crystal	symmetry	case	theory	remark	result
bilayer of boron phosphide on WSSe (Se-W-S from the bottom) with its upper layer shifted 1/6 of the cell's long diagonal from AbA Ab stacking	-	sites lettered from the bottom, anions in capitals, strained to a common lattice, AbA Bc is at 1/3	r2SCAN+rVV10	not checked against measurements	energy relative to AbA Bc stacking 28.56 meV per unit cell; interlayer spacing between the facing atomic planes 3.575 Å; electrostatic potential step (vacuum above minus below) -626.8 mV
tantalum nitride	P-62m	ε polymorph, pulled along [0001] with the five other stress components held at zero	r²SCAN	-	volume change (at 1% tensile strain) 0.6 %; volume change (at 2.5% tensile strain) 1.4 %; volume change (at 5% tensile strain) 2.9 %; volume change (at 7.5% tensile strain) 4.3 %; volume change (at 10% tensile strain) 5.6 %; volume change (at 12.5% tensile strain) 7.1 %
In-Ga-Zn oxide (amorphous, 3:1:2 metal atomic ratio)	-	Zn atom (bonded to 4 O; 3.58 Å from the defect) at an O vacancy holding one H (charge -1; as H on metal; the missing O was bonded to 1 In, 1 Ga and 2 Zn; nearest metals Ga at 2.0 Å, Zn at 2.1 Å, Zn at 2.1 Å, In at 2.5 Å and Ga at 3.3 Å)	r²SCAN	such values missed their lab check; a learned potential made the glass; it may ionize in a larger cell; metals trap two of the electrons, and in HSE06 such forms are almost never as stable as charge +1	quadrupole coupling C_Q of ⁶⁷Zn -20.6 MHz; field-gradient asymmetry η 0.36
hydroxylated monoclinic HfO2 (-111) facet with 2.3 terminal OH and 2.3 μ-OH groups per nm²	-	surface Hf atom (bonded to 6 O and H; 1.6 Å below the adsorbate-free surface's top heavy atom) beside the adsorbed product of the step O-SiH2(NHtBu)* + H2O → O-SiH2(OH)* + tBuNH2 (earlier: SiH2(NHtBu)2 binds at O-H and loses NHtBu as tBuNH2), coverage 0.76 × 10¹⁴ cm⁻²	r2SCAN+rVV10	the product may have lower forms	shortest bond length Hf-O 2.01 Å; longest bond length Hf-O 2.20 Å; bond length Hf-H 2.06 Å